| Compound | Symmetry | Functional | Remark | Result |
|---|---|---|---|---|
| HgSnSr | P6<sub>3</sub>mc | PBEsol with spin–orbit coupling | - | ħΩ_p 1.6 eV; rms Fermi velocity 0.46 ×10⁶ m/s; DOS at E<sub>F</sub> summed over both spin channels 0.13 per eV per atom; electron–phonon mass-enhancement parameter λ 0.17; transport EPC parameter 0.18; λ<sub>tr</sub>-weighted median phonon energy 7.8 meV |
| In<sub>2</sub>Ir<sub>2</sub>Sr | I4/mmm | PBEsol with spin–orbit coupling | - | ħΩ_p 3.9 eV; rms Fermi velocity 0.55 ×10⁶ m/s; Allen–Dynes logarithmically averaged phonon energy 9.2 meV; Allen–Dynes root-mean-square phonon frequency ω<sub>2</sub> 12 meV; λ⟨ω²⟩ 40 meV²; median phonon energy weighted by α²F(ω)/ω 8.3 meV |
| 3R-calcium disilicide | - | r2SCAN | - | ħΩ_p 2.1 eV; rms Fermi velocity 0.37 ×10⁶ m/s; Allen–Dynes logarithmically averaged phonon energy 27 meV; Allen–Dynes root-mean-square phonon frequency ω<sub>2</sub> 33 meV; λ⟨ω²⟩ 150 meV²; median phonon energy weighted by α²F(ω)/ω 28 meV |
| Al<sub>3</sub>C<sub>4</sub>Y<sub>5</sub> | P4/mbm | r2SCAN | - | ħΩ_p 2.3 eV; rms Fermi velocity 0.31 ×10⁶ m/s; Allen–Dynes logarithmically averaged phonon energy 27 meV; Allen–Dynes root-mean-square phonon frequency ω<sub>2</sub> 35 meV; λ⟨ω²⟩ 550 meV²; median phonon energy weighted by α²F(ω)/ω 26 meV |
| PSnSr | P4/nmm | r2SCAN | - | plasma energy ħω_p along a 4.9 eV; Drude plasma energy ħω_p in the c direction 1.8 eV |
| Cu7Ag | P4/mmm | r2SCAN | - | ħΩ_p 8.7 eV; rms Fermi velocity 1.12 ×10⁶ m/s; Allen–Dynes logarithmically averaged phonon energy 16 meV; Allen–Dynes root-mean-square phonon frequency ω<sub>2</sub> 19 meV; λ⟨ω²⟩ 51 meV²; median phonon energy weighted by α²F(ω)/ω 17 meV |
| PPt<sub>5</sub>Sn | P4/mmm | PBEsol with spin–orbit coupling | - | ħΩ_p 3.8 eV; rms Fermi velocity 0.50 ×10⁶ m/s; DOS at E<sub>F</sub> summed over both spin channels 0.35 per eV per atom; electron–phonon mass-enhancement parameter λ 0.44; transport EPC parameter 0.47; λ<sub>tr</sub>-weighted median phonon energy 8.6 meV |
| η-N<sub>2</sub>Ti<sub>3</sub> | - | r2SCAN | - | plasma energy ħω_p along a 2.5 eV; Drude plasma energy ħω_p in the c direction 3.4 eV |
| CuOZr<sub>3</sub> | Cmcm | r2SCAN | - | plasma energy ħω_p along a 4.2 eV; ħω_p,b 2.2 eV; Drude plasma energy ħω_p in the c direction 2.3 eV |
| gamma-As<sub>2</sub>Rh<sub>2</sub>Sr | - | r2SCAN | - | ħΩ_p 4.2 eV; rms Fermi velocity 0.47 ×10⁶ m/s; DOS at E<sub>F</sub> summed over both spin channels 0.59 per eV per atom; electron–phonon mass-enhancement parameter λ 0.70; transport EPC parameter 0.79; λ<sub>tr</sub>-weighted median phonon energy 8.6 meV |
| S<sub>6</sub>SnTa<sub>3</sub> | P6<sub>3</sub>/mcm | PBEsol with spin–orbit coupling | - | ħΩ_p 2.3 eV; rms Fermi velocity 0.41 ×10⁶ m/s; DOS at E<sub>F</sub> summed over both spin channels 0.26 per eV per atom; electron–phonon mass-enhancement parameter λ 0.27; transport EPC parameter 0.27; λ<sub>tr</sub>-weighted median phonon energy 16 meV |
| fluorite-type PtSn<sub>2</sub> | - | r2SCAN | - | ħΩ_p 5.9 eV; rms Fermi velocity 1.00 ×10⁶ m/s; DOS at E<sub>F</sub> summed over both spin channels 0.30 per eV per atom; electron–phonon mass-enhancement parameter λ 0.34; transport EPC parameter 0.35; λ<sub>tr</sub>-weighted median phonon energy 9.0 meV |
| Pt5AlP | P4/mmm | PBEsol with spin–orbit coupling | - | ħΩ_p 2.8 eV; rms Fermi velocity 0.61 ×10⁶ m/s; Allen–Dynes logarithmically averaged phonon energy 10 meV; Allen–Dynes root-mean-square phonon frequency ω<sub>2</sub> 17 meV; λ⟨ω²⟩ 39 meV²; median phonon energy weighted by α²F(ω)/ω 9.6 meV |
| CoFe<sub>2</sub> | Cmmm | PBEsol | - | spin-resolved plasma frequency (majority channel) 4.8 eV; density of states at the Fermi energy in the majority spin channel 0.18 per eV per atom; e–ph coupling parameter λ<sub>maj</sub> of majority-spin electrons 0.086; electron–phonon transport coupling constant λ<sub>tr</sub> for majority-spin carriers 0.078; ħω_p (minority spin) 1.9 eV; minority-spin DOS at E<sub>F</sub> 0.21 per eV per atom |
| GeSb<sub>3</sub>Zr<sub>5</sub> | P6<sub>3</sub>/mcm | r2SCAN | - | ħΩ_p 2.8 eV; rms Fermi velocity 0.36 ×10⁶ m/s; DOS at E<sub>F</sub> summed over both spin channels 0.47 per eV per atom; electron–phonon mass-enhancement parameter λ 0.39; transport EPC parameter 0.39; λ<sub>tr</sub>-weighted median phonon energy 17 meV |
| C15 W<sub>2</sub>Zr | - | PBEsol with spin–orbit coupling | - | ħΩ_p 4.6 eV; rms Fermi velocity 0.56 ×10⁶ m/s; DOS at E<sub>F</sub> summed over both spin channels 0.47 per eV per atom; electron–phonon mass-enhancement parameter λ 0.22; transport EPC parameter 0.22; λ<sub>tr</sub>-weighted median phonon energy 18 meV |
| GaSb<sub>2</sub>Sm | C222<sub>1</sub> | r2SCAN | - | ħΩ_p 3.3 eV; rms Fermi velocity 0.77 ×10⁶ m/s; DOS at E<sub>F</sub> summed over both spin channels 0.19 per eV per atom; electron–phonon mass-enhancement parameter λ 0.28; transport EPC parameter 0.39; λ<sub>tr</sub>-weighted median phonon energy 12 meV |
| Al<sub>4</sub>Au<sub>3</sub>PdSr<sub>2</sub> | P-4m2 | PBEsol with spin–orbit coupling | - | ħΩ_p 4.4 eV; rms Fermi velocity 0.55 ×10⁶ m/s; DOS at E<sub>F</sub> summed over both spin channels 0.51 per eV per atom; electron–phonon mass-enhancement parameter λ 0.50; transport EPC parameter 0.53; λ<sub>tr</sub>-weighted median phonon energy 8.6 meV |
| HoPdSn | Pnma | r2SCAN | - | plasma energy ħω_p along a 3.7 eV; ħω_p,b 4.3 eV; Drude plasma energy ħω_p in the c direction 3.6 eV |
| Sc2MgIr4In | P4/mmm | PBEsol with spin–orbit coupling | - | ħΩ_p 4.5 eV; rms Fermi velocity 0.63 ×10⁶ m/s; Allen–Dynes logarithmically averaged phonon energy 15 meV; Allen–Dynes root-mean-square phonon frequency ω<sub>2</sub> 20 meV; λ⟨ω²⟩ 56 meV²; median phonon energy weighted by α²F(ω)/ω 14 meV |
| LiNb<sub>2</sub>O<sub>5</sub> | Cmcm | r2SCAN | - | ħΩ_p 1.9 eV; rms Fermi velocity 0.35 ×10⁶ m/s; Allen–Dynes logarithmically averaged phonon energy 35 meV; Allen–Dynes root-mean-square phonon frequency ω<sub>2</sub> 46 meV; λ⟨ω²⟩ 490 meV²; median phonon energy weighted by α²F(ω)/ω 37 meV |
| AlC<sub>2</sub>Hf<sub>4</sub>Sn | P-6m2 | r2SCAN | - | ħΩ_p 4.3 eV; rms Fermi velocity 0.65 ×10⁶ m/s; Allen–Dynes logarithmically averaged phonon energy 20 meV; Allen–Dynes root-mean-square phonon frequency ω<sub>2</sub> 30 meV; λ⟨ω²⟩ 240 meV²; median phonon energy weighted by α²F(ω)/ω 18 meV |
| GaLi | Fd-3m | r2SCAN | Its bands change steeply within kT of the Fermi level, as in a semimetal, so the values depend strongly on where the functional puts the bands' edges | ħΩ_p 2.0 eV; rms Fermi velocity 0.45 ×10⁶ m/s; DOS at E<sub>F</sub> summed over both spin channels 0.11 per eV per atom; electron–phonon mass-enhancement parameter λ 0.22; transport EPC parameter 0.26; λ<sub>tr</sub>-weighted median phonon energy 18 meV |
| tetragonal SnNi2Tm2 | P4/mbm | r2SCAN | - | ħΩ_p 4.3 eV; rms Fermi velocity 0.49 ×10⁶ m/s; DOS at E<sub>F</sub> summed over both spin channels 0.55 per eV per atom; electron–phonon mass-enhancement parameter λ 0.39; transport EPC parameter 0.40; λ<sub>tr</sub>-weighted median phonon energy 13 meV |